Calculations on an O atom (neighbours Ga at 1.81 Å (which has 4 O), Ga at 1.86 Å (3 O), In at 2.14 Å (6 O); 3.06 Å from the defect) at an O vacancy (charge 0; the missing O was bonded to 1 Ga and 2 Zn; nearest metals Ga at 1.4 Å, Zn at 1.8 Å, Ga at 2.9 Å, Zn at 3.1 Å and Ga at 3.8 Å) in low-density amorphous InGaZnO₄ (5.53 g/cm³) (spectrum broadened by 1 eV, photon energies calibrated using the experimental ZnO peak) with LAK with a full core hole on r2SCAN geometries (remark: not checked against measurements; a learned potential made the glass) yield an O K-edge absorption intensity at the top of peak 1 of 3 (as a cross section) of 0.65 Mb, a σ_peak (O K-edge, 2nd of 3 peaks) of 1.04 Mb and an O K-edge XAS peak height (absolute cross section, 3rd of 3 peaks) of 0.37 Mb.